First-principles data

1. SiH3Cl on CH3-covered C54 TiSi2(111) (Si-terminated, initially 10.3 CH3/nm²), lateral cell area: 1.36 nm²: RPBE//rev-vdW-DF2 (remark: the same calculation in rev-vdW-DF2 missed its lab check on clean surfaces; the surface itself rearranges; the layer rearranges into a lower form than its reference; a pose with a barely broken bond is lower; an adsorbed state may be short-lived; the layer has a lower arrangement that the search missed; may include a further rebuilding of the surface) change in adsorption energy from the clean surface (positive if weaker) 0.00 eV
2. amorphous In-Ga-Zn oxide (In:Ga:Zn = 5:1:3), Zn atom (bonded to 5 O at 2.01 to 2.23 Å), defect-free, quenched sample 5: LAK on r²SCAN geometries (remark: such values missed their lab check; a learned potential made the glass) quadrupole coupling C_Q of ⁶⁷Zn 9.2 MHz
3. reaction Ni(iPr-amd)2(g) + 3 Al(N(CH3)2)3(g) → NiAl3(s) + HiPr-amd(g) + CH3CHCH2(g) + 9 CH3NCH2(g) + CH3CCH(g) + CH3CN(g) + 9/2 H2(g) + NH3(g), HiPr-amd: N,N'-diisopropylacetamidine, iPr-amd: N,N'-diisopropylacetamidinate: rev-vdW-DF2 (remark: this method missed its lab check, putting depositions too far uphill) electronic reaction energy 14.15 eV, reaction free energy with each gas at 1 bar (200 °C) 1.32 eV, reaction free energy with each gas at 1 bar (300 °C) -0.95 eV, reaction free energy with each gas at 1 bar (400 °C) -3.22 eV
4. hexagonal Pd2Si [P-62m], Fe2P-type, uniaxial tension along [0001], other stress components relaxed: DFT (r2SCAN) (remark: past the first instability in r2SCAN) transverse strain (perpendicular to the load and to [2-1-10], at 27.5% tensile strain) -6.7 %, transverse strain (perpendicular to the load and to [2-1-10], at 30% tensile strain) -7.0 %, transverse strain (perpendicular to the load and to [2-1-10], at 32.5% tensile strain) -7.3 %, transverse strain (perpendicular to the load and to [2-1-10], at 35% tensile strain) -7.6 %, transverse strain (perpendicular to the load and to [2-1-10], at 37.5% tensile strain) -7.9 %, transverse strain (perpendicular to the load and to [2-1-10], at 40% tensile strain) -8.1 %
5. pristine Cu(111), N atom (bonded to C and W) of intact adsorbed W(NtBu)2(NMe2)2, at a coverage of 0.67/nm²: r²SCAN ΔSCF on r²SCAN+rVV10 geometries (remark: not checked against measurements; a charge-transfer final state, so the main line may lie higher) core-level N 1s binding-energy shift (relative to N bonded to C and W in gaseous W(NtBu)2(NMe2)2, after adding the adsorbate-free surface's work function) 0.10 eV, final-state (screening) part of the N 1s shift (relative to N bonded to C and W in gaseous W(NtBu)2(NMe2)2, after adding the adsorbate-free surface's work function) -1.99 eV
6. freestanding HfO2 membrane with (111) faces and 10 cation layers, derived from the polar oIII polymorph (Pca2_1), c-axis polarization, per 45 Å² cell: 1 extra OH⁻ on the positive side, 1 extra H⁺ on the negative side: LDA on r²SCAN+rVV10 geometries (remark: not checked against measurements; sensitive to the arrangement of H) vacuum level at the polarization's positive face minus that at its negative face 0.73 eV
7. loss of one I atom from adsorbed SiCl3I to the Co/Si-terminated CoSi2(110) surface, leaving SiCl3* and I*: rev-vdW-DF2 (remark: not checked against measurements) reaction energy (each species adsorbed separately) -1.26 eV
8. Si dangling bond back-bonded to one Ge, one O and one Si near the interface of HfO2/SiO2 on Si0.5Ge0.5(001) pseudomorphically strained to Si, 0.4 Å into the Si0.5Ge0.5 from interface 4, the lower (001) face of Si0.5Ge0.5 against SiO2, total charge 0, reaction: Si-H + HF → Si-F + H2: DFT (r2SCAN) (remark: one path at one site in one model; not checked against measurements) forward barrier 1.60 eV, reverse barrier 2.59 eV, reaction energy (final less initial state) -0.99 eV
9. V_O–2F complex near the a-SiO2/monolayer MoS2 interface, in the amorphous SiO2, 1.8 Å away from interface 1: r²SCAN+rVV10 (remark: one site in one model; not checked against measurements) binding energy (positive if bound) relative to 2 free F atoms (charge 0 before and after) 12.18 eV, binding energy (positive if bound) relative to 2 free F atoms (Fermi level at mid-gap of monolayer MoS2) 12.18 eV, binding energy (positive if bound) relative to 2 free F atoms (Fermi level at the CBM of monolayer MoS2) 12.18 eV
10. α-quartz SiO2 [P3_221], S_O–F_O pair, μ_tot(q = 0) = 1 μB, μ_tot(q = -1) = 0 μB, q = 0 in a metastable atomic configuration: HISS (remark: it has rearranged away from the named sites; one charge is never the lowest (negative U); this method missed its lab check) transition level above valence band (0/-1) 5.11 eV, transition level below conduction band (0/-1) 3.86 eV
11. NbN [P-6m2], Ir migration by the vacancy mechanism, on N's site, paired with a vacancy of N: DFT (r2SCAN) Bader charge of Ir (at the transition state) -1.62 e, magnetic moment of Ir (at the transition state) 0 μB, relaxation volume (at the transition state) 19.4 Å³, shortest Ir-N distance (at the transition state) 2.26 Å, shortest Ir-Nb distance (at the transition state) 2.31 Å
12. 3C-SiC [F-43m], Zn_Si, total spin moment of 2 μB in the 0 charge state and 1 μB in the -1 charge state: HISS + one-dimensional multiphonon theory with HSE06 coupling (remark: from an extrapolated curve; such values missed their lab check badly, and real capture can be far faster) direct multiphonon capture cross-section at 300 K (electron capture at charge 0) 1.2e-22 cm²